Simulation summary

Within r2SCAN+D3(BJ), orthorhombic SSeSi in Ima2 (under 4 GPa) is found to have a cell volume per atom of 22.1 Å^3/atom.
Within rVV10, TiMo3S6Te2 in P3m1 (on the lattice of ZrMo3S6Te2) is found to have an electronic density of states near the Fermi level (within about 0.4 eV) of 0.267 states/eV per atom, a spin polarization around the Fermi energy of 7.46 % and a max. atomic spin moment m_s of 0.106 Bohr magnetons.
monoclinic I₇InPbSn in Cm was studied in LDA (remark: doubtful), where its harmonic average of the effective mass of holes over crystal directions equals 0.515 m_e.
tetragonal MnTa₅ in P4/mmm was studied in HSE, where its electronic density of states near the Fermi level (within about 0.2 eV) equals 0.708 states/eV per atom.
orthorhombic CsF₅RbSb in Amm2 was studied in r²SCAN, where its ε(0) equals 7.2.
defect zinc-blende P₄Si₃ (+0.75% (110) biaxial strain) was studied in r²SCAN, where its cell volume per atom equals 18.9 Å^3/atom.
Within GGA-PBEsol, monoclinic MgNa₂Se₄Zr in P2/m is found to have a cell volume per atom of 22.6 Å^3/atom.
Within LDA, epsilon-Au₃In (under 9 GPa) is found to have a theoretical energy gap of 0.00 eV.
CaPt2B2C in I4/mmm (on the lattice of SrPt2B2C) was studied in r²SCAN, where its electronic density of states near the Fermi level (within about 0.2 eV) equals 0.129 states/eV per atom, its polarization-averaged intraband plasma energy equals 3.357 eV, its ħω_p,ab equals 3.301 eV, its ħω_p,c equals 3.466 eV, its ρ_0λ averaged over transport directions equals 30.22 10⁻¹⁶ Ω m² and its product of resistivity and electron mean free path in the ab plane equals 31.72 10⁻¹⁶ Ω m².
Within r2SCAN+rVV10, trigonal Cu₂F₆Sr in P-31m is found to have a cell volume per atom of 13.8 Å^3/atom.
tetragonal Ba₁₀EuLa in I4/mmm was studied in MACE-MPA-0 (machine-learned potential), where its B_0 equals 13 GPa.
orthorhombic ordered RbCuS₀.₅Se₀.₅ in Amm2 was studied in GGA-PBEsol, where its theoretical energy gap equals 1.46 eV.